r²SCAN ΔSCF on r²SCAN+rVV10 geometries predicts that a surface N atom (bonded to 4 Ta, and to Si of the adsorbate; 0.3 Å above the adsorbate-free surface's top heavy atom) beside intact adsorbed SiH2Cl2 on distorted form of the adsorbate-free c-TaN(100) surface (areal coverage of 0.65 per square nanometer) (remark: its lab check passed, but had no case like this; the thin slab distorts; the surface is metastable, as it has a lower form; the slab is probably too thin, so it may be 0.4 eV off; at best metastable, as a reacted form is lower) has a BE(N 1s) relative to the Fermi edge with single-line experimental calibration of 398.31 eV, a N 1s core-level shift with respect to the substrate line of -0.11 eV, an initial-state contribution to the substrate-referenced nitrogen 1s binding-energy shift of -0.48 eV and a ΔBE_final(N 1s) vs. substrate peak of 0.37 eV. DFT (r2SCAN) gives an O atom (bonded to 1 Ga and 2 Zn; 3.44 Å from the defect) at an O vacancy holding one H (charge +1; as H on metal; the missing O was bonded to 1 Ga and 3 Zn; nearest metals Zn at 1.9 Å, Zn at 1.9 Å, Ga at 2.0 Å, Zn at 2.4 Å and Zn at 3.7 Å) in amorphous ternary oxide containing gallium and zinc in a mole ratio of 1 to 1 (remark: not checked against measurements; a learned potential made the glass; without the cell's charged background, about 0.2 eV higher per unit of positive charge; with the core hole its sign may differ) a ΔEB(O 1s, initial state) with respect to the pristine-film O average of -0.30 eV and an initial-state O 1s core-level shift (CLS) from the same atom's binding energy in the pristine structure of 0.19 eV. r²SCAN+rVV10 predicts that a Ga dangling bond (backed by three N) near the interface of Al2O3 on Al0.25Ga0.75N(0001) (0.9 Å into the Al0.25Ga0.75N from interface 1, the Ga face, (0001), of Al0.25Ga0.75N against Al2O3, total charge 0, reaction: among the atoms of Ga-F + H2O, a step that breaks Ga-F, O-Al, Al-F and O-H and forms O-H, Al-O and Al-F) (remark: one path at one site in one model; a more direct path may be much lower; the reactants have a lower arrangement; not checked against measurements) has a forward energy barrier of 0.87 eV. RPBE gives Mn substituted for Co at the Σ3 (112)[11̄0] STGB in cubic fluorite-type CoSi₂ (Γ = 1/1.04 atoms/nm²) (remark: not checked against measurements) a solute segregation energy to the energetically preferred site from a substitutional site in bulk CoSi₂ (negative if bound) of -0.61 eV. r²SCAN+rVV10 gives the reaction B-O + CH3OH → B-OCH3 + H-O of one molecule with one B-O bond in borophosphosilicate glass with a 3:2:14 molar ratio of boron to phosphorus to silicon (model composition Si₂₈B₆P₄O₇₅) (at a representative 1.36 Å B–O bond, attacked B coordinated by 3 O, leaving O by 1 B and 1 Si, B–O–Si angle 139°) (remark: the glass is a bond-switching model) a zero-point energy (ZPE) contribution to the transition state energy, referenced to the isolated molecule and the empty glass of -0.03 eV and a ZPE correction to the reaction energy (from the gas-phase molecule and pristine glass) of 0.10 eV. r²SCAN+rVV10 predicts that a free-standing (001) film of 6 cation layers cut from antipolar orthorhombic (Pbca) HfO2 (indexed on a 10.0 × 5.2 × 5.0 Å cell, bare, doped with 1 La for Hf and 1 interstitial H per 52 Å² cell, dopants in the middle layers) (remark: not checked against measurements; the k-mesh can miss a band edge) has an IP (surface with the higher vacuum level) of 7.09 eV, an ionization energy of the surface with the lower vacuum level of 6.12 eV, a higher-vacuum-level-side electron affinity of 3.18 eV, an electron affinity of the surface with the lower vacuum level of 2.22 eV and a calculated band gap Eg (counting any surface states) of 3.90 eV. harmonic transition-state theory on optB88-vdW//rev-vdW-DF2 gives the reaction Ru(acac)2(CO)2* + O* → Ru(CH3C(O)CHC(CH2)O)(acac)(CO)2* + OH* on Ru(10-15) (acac: acetylacetonate) (remark: the same calculation in rev-vdW-DF2 missed its lab check on barriers; a lower path, on which other bonds change too, may exist; the barrier may be far too high, as the path may not begin at the reactant's lowest pose) a log10(kf/s⁻¹) at 200 °C, per site at unit coverages of -3.0, a log10(kf/s⁻¹) at 300 °C, per site at unit coverages of -0.3 and a log10(kf/s⁻¹) at 400 °C, per site at unit coverages of 1.7. r²SCAN+rVV10 gives Cl on Se's site beside a vacancy of Se across the layer in free-standing monolayer 2H-MoSe2 (remark: a lower bound, as the guest's own compounds aren't counted; not checked against measurements) a formation energy of the neutral defect under Mo-rich conditions, with μ_Cl referenced to Cl₂ gas of 0.81 eV and a formation energy of the neutral defect under Se-rich conditions, with μ_Cl referenced to Cl₂ gas of 2.85 eV.